AgCO3 [R-3c], +2% biaxial strain in the (0001) plane / PBEsol / density of states within about 0.2 eV of the Fermi energy: 0.485 states/eV per atom / energy relative to the unstrained structure: 3.364 meV atom⁻¹ / direction-averaged in-plane stress σ_ip (positive for tension): 2.578 GPa
NNiV₃ [Pm-3m], cell parameters taken from V₃PtN / PBEsol / density of states within about 0.2 eV of the Fermi energy: 1.022 states/eV per atom / arithmetic mean of the Voigt and Reuss shear moduli: 93.40 GPa / Young's modulus E in the Hill approximation: 243.2 GPa / C11: 373.5 GPa / C12: 120.0 GPa / C44: 76.01 GPa
Ba3Al2Ge2 [Immm] / r2SCAN / density of states within about 0.2 eV of the Fermi energy: 0.368 states/eV per atom / arithmetic mean of the Voigt and Reuss shear moduli: 22.85 GPa / Young's modulus E in the Hill approximation: 56.69 GPa / Poisson's ratio (Hill): 0.240 / v_L (polycrystal): 3.848 km s⁻¹ / shear sound speed (polycrystalline): 2.249 km s⁻¹
Ga₂Hf₃ [P4/mbm] / r2SCAN+SOC / density of states within about 0.2 eV of the Fermi energy: 1.000 states/eV per atom
GeIn₂SnTe₄ [P2/m] / PBEsol / density of states within about 0.2 eV of the Fermi energy: 0.427 states/eV per atom
Cl₅Hf₂O [I4/mmm], ε_biax = -1% in the (001) plane / mBEEF / density of states within about 0.2 eV of the Fermi energy: 0.316 states/eV per atom
CW [P4/nmm] / SCAN / density of states within about 0.2 eV of the Fermi energy: 0.449 states/eV per atom / average Fermi velocity: 7.416 10⁵ m/s
Ag3Hg [Pm-3m] / LDA / density of states within about 0.2 eV of the Fermi energy: 0.256 states/eV per atom / average Fermi velocity: 12.54 10⁵ m/s
Ir₂PtZr [P4/mmm] / PBEsol / density of states within about 0.2 eV of the Fermi energy: 0.472 states/eV per atom / average Fermi velocity: 5.821 10⁵ m/s / arithmetic mean of the Voigt and Reuss shear moduli: 166.7 GPa / Young's modulus E in the Hill approximation: 418.6 GPa / C11: 460.4 GPa / C12: 186.1 GPa
CuZn₅ [Cmmm], cell parameters taken from AgZn₅ / SCAN+rVV10 / density of states within about 0.2 eV of the Fermi energy: 0.304 states/eV per atom
Ba2LaIrO6 [C2/m], +1% biaxial strain in the (001) plane / PBEsol / density of states within about 0.2 eV of the Fermi energy: 0.353 states/eV per atom / spin polarisation in the vicinity of the Fermi level: -90.49 % / highest spin magnetic moment among all atomic sites: 0.841 μB / energy relative to the unstrained structure: 1.219 meV atom⁻¹ / direction-averaged in-plane stress σ_ip (positive for tension): 1.344 GPa
CoRu₇ [Fm-3m] / HLE17 / density of states within about 0.2 eV of the Fermi energy: 1.200 states/eV per atom